Simulation summary

* CdI2-type SiS₂ (P-3m1), carriers: electrons, per-atom: 0.05: DFT (r2SCAN) r2SCAN superconducting transition temperature at a doping of 0.05 electrons per atom 0.3 K, anisotropic T_c at a doping of 0.05 electrons per atom (r2SCAN) 0.3 K, EPC constant λ at an n-type doping level of 0.05 electrons/atom (r2SCAN) 0.32, r2SCAN logarithmically averaged phonon energy ħω_log with 0.05 added electrons per atom 29.5 meV
* B1 NaCl, carriers: electrons, per-atom: 0.05: DFT (r2SCAN) r2SCAN superconducting transition temperature at a doping of 0.05 electrons per atom 0.0 K, anisotropic T_c at a doping of 0.05 electrons per atom (r2SCAN) 0.0 K, EPC constant λ at an n-type doping level of 0.05 electrons/atom (r2SCAN) 0.24, r2SCAN logarithmically averaged phonon energy ħω_log with 0.05 added electrons per atom 17.3 meV